First-principles data

Compound	Space group	System	Functional	Remark	Result
BaIn2Se4	No. 97	at 600 K	r²SCAN+rVV10	-	intragrain lattice thermal conductivity along a for a grain size of 100 nm 0.52 W/m·K; b-axis lattice thermal conductivity of a single 100 nm grain 0.52 W/m·K; lattice contribution to the thermal conductivity along c within one grain of size 100 nm 1.4 W/m·K
fluor-topaz (Al2SiO4F2)	-	-	DFT (r2SCAN)	-	phonon contribution to the Helmholtz free energy (T = 50 K) 93 meV/atom; phonon contribution to the Helmholtz free energy (T = 100 K) 92 meV/atom; phonon contribution to the Helmholtz free energy (T = 200 K) 89 meV/atom; phonon contribution to the Helmholtz free energy (T = 298 K) 79 meV/atom; phonon contribution to the Helmholtz free energy (T = 600 K) 20 meV/atom; phonon contribution to the Helmholtz free energy (T = 1000 K) -110 meV/atom
Al2SnTe	No. 122	-	r²SCAN and r²SCAN+rVV10	-	refractive index for light polarized perpendicular to the c axis 3.361; refractive index for light polarized along the c axis 3.405
Fe9Co7	Pm-3m	-	DFT-PBEsol	-	electronic mean free path λ at T = 300 K weighted by contribution to the current 59 nm; current spin polarization (majority spin positive) 93 %
Tl2Te3O7	No. 2	-	DFT (r2SCAN)	-	c_V(298 K) 0.273 kJ/(kg K)
CaIn2P2	No. 194	holes	r²SCAN with spin–orbit coupling	The undoped crystal's own electrons and holes change the coefficient by 10 μV/K or more up to 10¹⁸ per cm³ at 900 K, and the second set's often at heavier doping and lower temperature too. Those values hang on the gap, and on giving electrons and holes the same relaxation time. r2SCAN usually makes a gap too narrow. HSE06 gives these bands a gap of 1.12 eV	peak τ-scaled power factor σS²/τ at 300 K 3.7 ×10¹⁰ W/(m K² s); peak τ-scaled power factor σS²/τ at 600 K 9.0 ×10¹⁰ W/(m K² s); peak τ-scaled power factor σS²/τ at 900 K 14 ×10¹⁰ W/(m K² s)
K3Nb(O2)4	No. 121	holes	HSE06 with spin–orbit coupling	The holes are so heavy that they may hop rather than move in bands, which the calculation assumes	peak τ-scaled power factor σS²/τ at 300 K 11 ×10¹⁰ W/(m K² s); peak τ-scaled power factor σS²/τ at 600 K 12 ×10¹⁰ W/(m K² s); peak τ-scaled power factor σS²/τ at 900 K 11 ×10¹⁰ W/(m K² s)
CdZnO2	No. 31	-	HSE06 with spin–orbit coupling	-	intrinsic carrier concentration at 900 K 7.7e+15 cm⁻³